DFT results

At the LAK level, a sheet of Br2 Cd1 O2 Sn2 shows an electron affinity of 3.1 eV.

At the r²SCAN level, the (010) facet of Al2 In1 N3 [Cc] (4.9-Å-thick slab) shows an electron affinity of 3.8 eV.

According to HSE, a (111) film of Mo1 O2 (about 8 Å thick, with sulfur in place of the outermost oxygen) (remark: doubtful: the run may have ended in a false, metastable or unconverged electronic or spin state) has an electron affinity of 5.3 eV.

According to HSE, the (100) facet of Ag1 Ba1 Na1 Se4 Sn1 [I-4] (14.8-Å-thick slab) has an electron affinity of 3.9 eV.

At the r²SCAN level, the Cl<sub>F</sub> defect (site 1 of 3) in a sheet of F7 In3 Se1 (1 of 21 replaced) (remark: doubtful) shows an electron affinity of 4.2 eV.

At the HSE level, the (11-20) facet of ordered In<sub>0.2</sub>Ga<sub>0.8</sub>P<sub>0.2</sub>Sb<sub>0.8</sub> [R3m] (8.6-Å-thick slab) shows an electron affinity of 3.8 eV.

According to LAK, a sheet of BiSbTe2Se (remark: doubtful) has an electron affinity of 4.4 eV.

At the r2SCAN+SOC level, a sheet of WSSe shows an electron affinity of 3.9 eV.

According to vdW-DF-cx, the (100) facet of As2 Ga3 P1 [C2] (17.8-Å-thick slab) has an electron affinity of 3.9 eV.

At the HSE level, the (100) facet of C1 Cl2 Eu2 N2 [C2/m] (9.4-Å-thick slab) shows an electron affinity of 1.1 eV.

According to HISS, the Tl<sub>Pb</sub> defect in a sheet of Pb1 Se1 Te1 Zn1 (1 of 9 replaced) (remark: doubtful) has an electron affinity of 5.8 eV.

According to GGA-PBEsol, the (11-20) surface of SrMg5P4 [P-3m1] (8.4 Å film) has an electron affinity of 3.1 eV.

At the GGA-PBEsol level, the (110) facet of ordered In<sub>0.5</sub>Al<sub>0.5</sub>P [I-42d] (8.0-Å-thick slab) shows an electron affinity of 4.2 eV.

According to vdW-DF-cx, the (11-20) facet of Pb1 S1 [P6<sub>3</sub>/mmc] (8.1-Å-thick slab) has an electron affinity of 3.7 eV. Experiment gives Pb1 S1 (Fm-3m) an electron affinity of 4.6 eV (300 K).

At the HSE03 level, the (100) facet of As4 Ga1 In4 N1 [I-4] (18.2-Å-thick slab) shows an electron affinity of 4.3 eV.

At the HSE level, the (010) surface of Mg2ZnO3 [Ama2] (7.9 Å film) shows an electron affinity of 2.8 eV.

At the HSE level, the (100) surface of BiF3 [Cmcm] (9.5 Å film) shows an electron affinity of 2.0 eV.

According to r²SCAN, the (10-11) surface of LiSnAs [R-3m] (10.8 Å film) has an electron affinity of 3.2 eV.

According to r²SCAN, S substituting for Br (site 2 of 3) in a sheet of AuAlClBr3 (1 in 18) (remark: doubtful) has an electron affinity of 6.1 eV.

At the HSE level, a (001) film of I2 In1 (approximately 11 Å thick) shows an electron affinity of 3.8 eV.

According to HSE, the (110) facet of Au1 C2 Cs1 [P4/mmm] (16.7-Å-thick slab) has an electron affinity of 2.4 eV.

At the r²SCAN level, the (010) facet of ordered MgGe<sub>0.5</sub>Si<sub>0.5</sub>N<sub>2</sub> [Pmn2<sub>1</sub>] (11.4-Å-thick slab) shows an electron affinity of 2.1 eV.

At the PBEsol+D3 level, the (100) surface of Zn5S4Te [I-4] (4.3 Å film) shows an electron affinity of 3.4 eV.

At the r²SCAN level, the (010) facet of Mg1 Te3 Zn2 [Cc] (19.8-Å-thick slab) shows an electron affinity of 3.2 eV.